{"compound": "hydroxylated (-111) face of monoclinic-phase HfO2 bearing 2.3 terminal and 2.3 bridging OH groups per square nanometer", "system": "surface Hf atom (bonded to 6 O, and to F of the adsorbate; 1.9 Å below the adsorbate-free surface's top heavy atom) beside intact adsorbed hexafluorobutadiene, coverage 0.76 per nm²", "method": "r²SCAN ΔSCF on r²SCAN+rVV10 geometries", "remark": "its lab check passed, but had no case like this; its calibration, in a metal, may not carry over; a bond of the surface opens; less sure for a transition metal in a compound", "BE(Hf 4f7/2) relative to E_vac of the surface prior to adsorption (single-line experimental calibration) [eV]": 21.51}
{"compound": "the gas-phase dissociation Ru(CO)3(py)⁻ → Ru(CO)2(py)⁻ + CO", "system": "py: pyridine", "method": "ωB97M-V//ωB97X-D3(BJ)", "remark": "not checked against measurements", "fragmentation energy at 0 K [eV]": 1.46}
{"compound": "SiHCH3* → SiCH3* + H* on the Si-terminated C54-TiSi2(111) surface", "method": "rev-vdW-DF2", "remark": "not checked against measurements", "reaction energy at infinite separation of the adsorbed species [eV]": -0.09}
{"compound": "seventh transition state in the aqueous cleavage of the Si-N bond of Si(NH2)3-NHSiH3 (a cluster model of silicon nitride) by acid hydrolysis with H3O⁺", "system": "3 further explicit waters, etchant at 1 mol/L, associative path; at this point: Si-N breaks", "method": "B3LYP-D4/C-PCM", "d(Si–N) for the bond to the leaving group [Å]": 2.498, "absolute value of the imaginary frequency [cm⁻¹]": 124}
{"compound": "SiClF3* on Si-terminated Mo3Si(110)", "method": "rev-vdW-DF2", "internal F-Si bond length of the adsorbate [Å]": 1.58, "internal Si-Cl bond length of the adsorbate [Å]": 2.01}
{"compound": "clean Mo(110)", "system": "reaction MoCl5 → MoCl4* + Cl* at a full inhibitor layer of pyridine (bound by pyridine → C5H4N* + ½ H2; 4.6 per nm²), less one molecule per cell,, 1.54 nm² cell, gas at 10 Pa", "method": "transition-state theory on optB88-vdW//r²SCAN+rVV10", "remark": "not checked against measurements; an upper limit; the adsorbed precursor is ionized, so this holds only at about one per cell; with estimated vibrations", "log10 of net reaction events per site per second at 250 °C, disregarding competing reactions": 4.1, "log10 of net reaction events per site per second at 400 °C, disregarding competing reactions": 4.0, "log10 of net reaction events per site per second at 550 °C, disregarding competing reactions": 1.4}
{"compound": "SrPtIn4", "space_group": "Cmcm", "system": "r2SCAN structure, axes a < c < b", "method": "GGA-PBEsol", "product of bulk resistivity and electron mean free path for current along a, with constant mean free path [×10⁻¹⁶ Ω m²]": 13.8, "ρ₀λ product along b (constant mean free path approximation) [×10⁻¹⁶ Ω m²]": 23.9, "resistivity–mean free path product for transport along c, constant-λ approximation [×10⁻¹⁶ Ω m²]": 18.6, "ρλ product (constant mean free path, from the direction-averaged conductivity) [×10⁻¹⁶ Ω m²]": 17.8}
{"compound": "hydroxylated wurtzite ZnO(0001), with 5.6 bridging OH per nm²", "system": "MoO2Cl2 adsorbed, 1.08 nm² cell", "method": "r²SCAN+rVV10", "remark": "not checked against measurements; includes a rearrangement of the surface; the polar slab has an unscreened field", "non-dissociative adsorption energy (negative if bound) [eV]": -3.62}
{"compound": "α-cristobalite SiO2(101) slab bearing 4.9 single silanols (≡Si-OH) per square nanometer of surface", "system": "band of the C-C stretch of CH bonded to two C and Ru (mixed with the bend of CH bonded to two C and Ru; the higher in wavenumber of 2 such; one mode per cell) at the reacting site after the step O-H* + Ru(EtCp)(dmpd) → O-Ru(EtCp)* + Hdmpd (dmpd = 2,4-dimethylpentadienyl), 1.6 nm² cell", "method": "r²SCAN+rVV10", "remark": "the product may have lower forms", "mean bond distance of the stretching bonds [Å]": 1.438, "longitudinal interatomic force constant (Cartesian IFC) of the bond [eV/Å²]": 26.7, "relative contribution of the named vibration to the band [%]": 27}
{"compound": "amorphous In-Ga-Zn oxide (In:Ga:Zn = 1:1:2)", "system": "Zn atom (bonded to 5 O; 3.28 Å from the defect) at an O vacancy holding one H (charge +1; as H on metal; the missing O was bonded to 2 In and 2 Zn; nearest metals Zn at 1.9 Å, In at 2.1 Å, In at 2.5 Å, Zn at 3.0 Å and Ga at 3.4 Å)", "method": "r²SCAN", "remark": "not checked against measurements; a learned potential made the glass; without the cell's charged background, about 0.2 eV higher per unit of positive charge; with the core hole its sign may differ", "Zn 1s XPS binding energy shift (initial-state approximation) referenced to the mean of all Zn sites in the defect-free film [eV]": 0.22, "defect-induced initial-state shift in the Zn 1s binding energy of the same atom [eV]": 0.04}
{"compound": "polar orthorhombic ZrO2", "system": "Si-on-O substitution (Si_{O}), on the 4a site with 3 Zr + 1 O neighbours at a mean 2.23 Å", "method": "r²SCAN with HSE06 band edges", "remark": "a charge may not be stable; the host's gap may be too narrow", "charge-state transition level (+/2+) referenced to the VBM [eV]": 3.84, "charge-state transition level (+/2+) under the CBM [eV]": 1.66, "charge-state transition level (0/+) referenced to the VBM [eV]": 3.87, "charge-state transition level (0/+) under the CBM [eV]": 1.63}
{"compound": "Si(OH)3-N(CH3)2 cluster model of SiCN at the second transition state of Si–N cleavage by HF(aq) with H3O⁺(aq)", "system": "3 further explicit waters, etchant at 1 mol/L, its parts already together, associative path; at this point: Si-N breaks and H transfer", "method": "B3LYP-D4/C-PCM", "d(Si–N) for the bond to the leaving group [Å]": 2.877, "absolute value of the imaginary frequency [cm⁻¹]": 112}
{"compound": "tetragonal molybdenum silicide MoSi2", "space_group": "I4/mmm", "system": "neutral Si monovacancy (V_{Si}), rich limits set by the pure elements or spontaneous vacancies, ignoring other compounds", "method": "optB86b-vdW on r²SCAN geometries", "remark": "not checked against measurements; may not be converged with the cell's size", "formation energy under Mo-rich conditions [eV]": 1.59, "formation energy under Si-rich conditions [eV]": 2.27}
{"compound": "H⁺ fragment ion production via e⁻ + SnHCl → SnCl + H⁺ + 2e⁻ in the gas phase", "method": "ωB97M-V//ωB97X-D3(BJ)", "remark": "not checked against measurements", "thermochemical threshold at 0 K [eV]": 15.96}
{"compound": "gas-phase reaction Ti(C5Me5)(OMe)3 → Ti(C5Me5)H(OMe)2 + HCHO", "method": "r²SCAN-D4//PBE0-D3(BJ)", "remark": "not checked against measurements; the saddle lies below the separated products", "single-step barrier height in enthalpy at 298 K [kJ mol⁻¹]": 212.9}
{"compound": "the reaction NH2* + NH* → NH3* + N* on Mo/N-terminated β-Mo2N(001)", "method": "optB88-vdW//rev-vdW-DF2", "remark": "the same calculation in rev-vdW-DF2 missed its lab check", "activation energy Ea (reference: reactants adsorbed separately) [eV]": 1.07}